Computed values

GeSi4 (No. 160), neutral silicon vacancy defect (site 1 of 8), 40-atom cell by PBEsol -> calculated gap between filled and empty levels 0.000 eV
cubic Co3O4, neutral nitrogen interstitial defect, 28-atom cell by PBEsol (remark: doubtful: the moment doesn't fit the electron count, so bands are partly filled on this k-mesh) -> calculated gap between filled and empty levels 0.000 eV
SnGeSiN4 (No. 6), carbon at the nitrogen position (site 8 of 8), 12.5% C by HSE06@PBE -> calculated gap between filled and empty levels 1.839 eV, net spin moment of the cell 1 μB, largest spin moment on one atom 0.238 μB
SnAu2Sc2Ge (No. 115), lead at the gold position, 25% Pb by mBJ -> calculated gap between filled and empty levels 0.000 eV
CdCl2 (R-3m), neutral Cl interstitial, 48-atom cell by HSE06 -> calculated gap between filled and empty levels 2.010 eV, net spin moment of the cell 1 μB, largest spin moment on one atom 0.458 μB
Ga4InSb5 (No. 8), neutral hydrogen interstitial defect, 30-atom cell by PBE+D3(BJ) -> calculated gap between filled and empty levels 0.000 eV
Bi2Sb2SeTe5 (P-1), Mg substituting for Bi, 1 in 6 by PBE+D3(BJ) -> calculated gap between filled and empty levels 0.000 eV
Nb4Hf2C5 (No. 5), tantalum at the niobium position (site 1 of 2), 1 in 12 by rev-vdW-DF2 -> calculated gap between filled and empty levels 0.000 eV
HgTe (P3m1) by PBEsol -> calculated gap between filled and empty levels 0.000 eV
Sb2SeTe2 (No. 1) by PBE+D3 -> calculated gap between filled and empty levels 0.081 eV
MoWS2Te2 (No. 187) by HSE06 -> calculated gap between filled and empty levels 0.147 eV
GaIn3TeSe3 (No. 156), silicon at the indium position (next to 1 In and 3 Se), 16.7% Si by HSE06 (remark: doubtful: the step to a band edge, which was taken from another method's bands, may not hold here) -> calculated gap between filled and empty levels 0.000 eV
Ge3Si (No. 8), gallium at the germanium position (site 6 of 9), 11.1% Ga by r2SCAN -> calculated gap between filled and empty levels 0.000 eV
SnPbSSe (No. 25), gallium at the lead position, 25% Ga by LDA -> calculated gap between filled and empty levels 0.000 eV
GaInAsSb (No. 156), neutral arsenic vacancy defect (next to 1 Ga and 3 In), 32-atom cell by HSE06 -> calculated gap between filled and empty levels 0.000 eV
SnSi2CGe2 (No. 156), gallium at the tin position (4-fold site), 25% Ga by PBE -> calculated gap between filled and empty levels 0.000 eV